Computed values

Calculations on Au1 Co3 (Pm3̄m) with DFT (PBEsol) yield an alloy formation energy referenced to the Fm3̄m phases of gold and cobalt of 149.5 meV/atom, a Poisson's ratio (Hill) of 0.286, a speed of sound (longitudinal, polycrystalline) of 5.213 km s⁻¹, a polycrystalline transverse sound velocity of 2.853 km s⁻¹ and a θD from elastic constants of 412.6 K.
With LAK, we obtain for Au3 Co1 (Pm3̄m) (remark: not the ground state; doubtful: it includes the strain energy of another functional's geometry) an alloy formation energy referenced to the Fm3̄m phases of gold and cobalt of 152.9 meV/atom.